Computed values

With r2SCAN+rVV10, we obtain for AuIrTe4 (space group #10) a computed Eg of 0.00 eV. With HSE06 hybrid DFT, we obtain for inverse spinel Zn2SnO4 (space group #74) an atomic volume of 11.6 Å³ per atom.